Simulation summary

1. hydroxylated α-cristobalite SiO2(101) with 4.9 single silanols per nm², reaction O-GaEt2* + H2O + H2O → O-GaEt(OH)* + C2H6 + H2O (co-reactant's ligand exchange; following O-H* + GaEt3 → O-GaEt2* + C2H6; the grafted Ga is bonded to one O and one OH of the surface), cell cross-section 1.63 nm² parallel to the surface: transition-state theory on HSE06-D3(BJ)//r²SCAN+rVV10 (remark: r2SCAN+rVV10 missed its lab check on barriers) log10(k/s⁻¹) from the adsorbed state at 100 °C -1.6, log10(k/s⁻¹) from the adsorbed state at 200 °C 1.3, log10(k/s⁻¹) from the adsorbed state at 300 °C 3.2, log10(k/s⁻¹) from the adsorbed state at 400 °C 4.6
2. otherwise chlorine-covered silicon (001)-(2×1) surface with SB steps in the rebonded configuration, reaction H* + H* → H2(g) (recombinative desorption) at two neighbouring rebonded atoms at a step's foot (Si-H and Si-H), cell cross-section 4.73 nm² parallel to the surface: transition-state theory on rev-vdW-DF2//r²SCAN+rVV10 (remark: r2SCAN+rVV10 missed its lab check on barriers) log10 of k in 1/s for the activated step at a temperature of 400 °C -1.3, log10 of k in 1/s for the activated step at a temperature of 600 °C 2.3, log10 of k in 1/s for the activated step at a temperature of 800 °C 4.5, log10 of k in 1/s for the activated step at a temperature of 1000 °C 6.1
3. otherwise H-terminated Si0.5Ge0.5(001)-(2×1), coherently strained to Si (−2.0% strain), reaction Cl* + H* → HCl(g) (recombinative desorption) at neighbouring atoms of two dimers in one row (Si-Cl and Si-H), cell cross-section 2.36 nm² parallel to the surface: transition-state theory on HSE06-D3(BJ)//r²SCAN+rVV10 (remark: r2SCAN+rVV10 missed its lab check on barriers; a lower path may exist; one random arrangement of the alloy; the products lie above the transition state; the saddle may be that of another motion) log10 of k in 1/s for the activated step at a temperature of 400 °C -8.8, log10 of k in 1/s for the activated step at a temperature of 600 °C -3.6, log10 of k in 1/s for the activated step at a temperature of 800 °C -0.4, log10 of k in 1/s for the activated step at a temperature of 1000 °C 1.8